Calculations on cubic MoP₂O₇ (space group Pa3̄) with r2SCAN+U yield a Mo magnetic moment of 1.14 Bohr magnetons.
Calculations on NiMnV4O12 (space group C2) with r2SCAN+U yield a second-order elastic constant C11 of 107 GPa, a second-order elastic constant C12 of 46.9 GPa, a second-order elastic constant C13 of 43.2 GPa, a second-order elastic constant C22 of 87.8 GPa, a second-order elastic constant C23 of 37.3 GPa and a second-order elastic constant C33 of 115 GPa.
With r2SCAN+U, we obtain for Cs2PuI6 (space group Fm-3m) a modulus of the Pu atomic spin moment with SO coupling of 4.12 Bohr magnetons.
Calculations on tetragonal ordered Ba₀.₂Ca₀.₈ (space group I4/m) with r2SCAN meta-GGA yield a Bader volume averaged over Ba sites of 44.1 Å^3 and a Bader volume averaged over Ca sites of 48.0 Å^3.
With r2SCAN meta-GGA, we obtain for Y4Pd6Pt7 (space group Im-3m) a Fermi-level density of states of 0.33 per eV per atom.
Calculations on tetragonal Au₇PdBa₂ (space group P4̄m2) with r2SCAN meta-GGA yield a Fermi-level density of states of 0.19 per eV per atom.
With r2SCAN meta-GGA, we obtain for monoclinic Al₁₃Fe₄ (space group C2/m) a resistivity × MFP, worst axis of 81.6 ×10⁻¹⁶ Ω m².
Calculations on tetragonal Ca₄BaSi₃ (space group P4/mmm) with r2SCAN meta-GGA yield a barium 5p occupation number per atom of 6.0, a mean energy of the filled barium 5p states measured from the Fermi level of -14.03 eV, a silicon 3p occupation number per atom of 4.2 and a mean energy of the filled silicon 3p states measured from the Fermi level of -1.65 eV.
Calculations on monoclinic RuNdSi₂ (space group P2₁/m) with r2SCAN meta-GGA yield a perceptual lightness L* of 72, an a* coordinate in CIELAB color space of -3, a b* of 2 and a chroma in the CIE L*a*b* colour space of 3.
With r2SCAN meta-GGA, we obtain for orthorhombic NbScEu₂O₇ (space group Imma) a Nb quadrupolar coupling magnitude of 98.8 MHz and a position of the highest-frequency peak in the niobium NQR spectrum of 16.3 MHz.
With r2SCAN+U shifted to the HSE06 gap, we obtain for triclinic Ni₃Li₂O₆ (space group P1̄) a calculated absorption onset relative to the band gap of 0.22 eV, a photon energy at which the direct absorption coefficient reaches 10 μm⁻¹ of 2.35 eV, an α_direct at λ = 589 nm of 1.3 per μm and an ideal solar cell efficiency for a 0.5 μm thick absorber with direct absorption only of 17.8 %.
Calculations on HfZrTi (space group P-6m2) with r2SCAN meta-GGA yield an ε2^inter(0.5 eV) of 75, an ε2^inter(0.75 eV) of 59, an ε2^inter(1 eV) of 42, an ε2^inter(1.25 eV) of 34, an ε2^inter(1.5 eV) of 30 and an ε2^inter(2 eV) of 27.
With r2SCAN meta-GGA, we obtain for La2CuPdO6 (space group P21/c) a saturation magnetization of 0.095 T and a spin polarization at EF of -100 %.
Calculations on monoclinic TiCrO₄ (space group P2/c) with r2SCAN+U yield a depth of the other spin channel's band edge below the valence band maximum of 0.90 eV and an energy separation between the spin-up and spin-down conduction band minima of 1.72 eV.
Calculations on GdPt2 (space group Fd-3m) with r2SCAN meta-GGA yield a volume dependence of the magnetic moment, ∂ln m/∂ln V of 0.10 and a K of 174 GPa.
With r2SCAN meta-GGA, we obtain for trigonal AlYTeO₆ (space group P3̄1c) an electron effective mass mn* (density of states) of 0.60 m_0, an electron effective density of states (Nc) at 300 K of 1.2e+19 per cm³, an energy offset of the second conduction band from the first of 0.51 eV, a hole effective mass mh* of 4.1 m_0, a mdh* of 13 m_0 and a VB effective density of states at 300 K of 1.2e+21 per cm³.